NaCoBr3 (Ama2) by r²SCAN+U+rVV10 -> shortest Co–Br distance 2.37 Å, shortest Na–Br distance 2.87 Å
strontium monogermanide (SrGe) (Cmcm) by r2SCAN meta-GGA -> smallest germanium–germanium separation d_min 2.58 Å, shortest Sr–Ge distance 3.29 Å
CaPbCdCl6 (P-31c) by r²SCAN+rVV10 -> shortest Cd–Cl distance 2.63 Å, shortest Ca–Cl distance 2.72 Å, shortest Pb–Cl distance 2.89 Å
LiPd2Tl (I4/mmm) by r2SCAN meta-GGA -> shortest Li–Pd distance 2.80 Å, shortest Pd–Tl distance 2.80 Å